Formula & Symmetry & Case & Theory & Remark & Result \\
\hline
CrHfF$_{6}$ & #139 & opposite spins on successive (101) layers & SCAN+rVV10 & doubtful: it includes the strain energy of another functional's geometry & energy relative to the FM-initialized state -0.79 meV per Cr atom \\
Co$_{3}$Pt$_{5}$ & #123 & - & hybrid DFT (HSE06) & - & calculated band-gap energy 0.00 eV \\
ScPdLiAl & #216 & keeping the ScNiLiAl lattice & hybrid DFT (HSE06) & - & stiffness matrix element C44 76.09 GPa; Poisson's ratio (Voigt–Reuss–Hill average) 0.313; longitudinal sound velocity v$_{l}$ (polycrystalline) 6.419 km/s; transverse elastic wave velocity in the polycrystal 3.349 km/s; Θ$_{D}$ (elastic) 456.4 K \\
Fe$_{5}$Co$_{3}$PtNi & #99 & -0.5% [110] uniaxial strain & DFT (PBEsol) & - & avg. transverse strain ε$_{T}$ 0.184 % \\
Fe$_{3}$CoMnNi & #99 & -0.8% (001) biaxial strain & PBEsol+DMFT & - & max. long-lived d moment (PM state) 2.333 μB; maximum instantaneous local moment of a d shell 2.630 μB \\
H$_{4}$NI & #129 & - & r2SCAN+D3(BJ) & - & stiffness matrix element C33 26.13 GPa; stiffness matrix element C44 7.37 GPa; Poisson's ratio (Voigt–Reuss–Hill average) 0.244 \\
Zr$_{3}$PtPdNiSi$_{3}$ & #189 & - & DFT (r2SCAN) & - & mean atomic volume 16.3 Å3/atom \\
zincblende beryllium sulphide & - & +1.5% (111) biaxial strain & WC & - & electron band mass 0.37 m_0 \\
VNiSi & #189 & - & rSCAN & not the ground state & magnetization M 0.51 μB per atom \\
Zr$_{2}$TiMo$_{9}$ & #71 & - & DFT (PBEsol) & - & Θ$_{D}$ (elastic) 396.5 K \\
Co$_{2}$Cu$_{2}$Ni & #1 & - & MACE-MPA-0 (machine-learned potential) & - & energy per atom referenced to the C2/m atomic arrangement -6.205 meV atom⁻¹ \\
VCrGaC & #164 & - & MACE-MPA-0 (machine-learned potential) & - & mean atomic volume 11.7 Å3/atom \\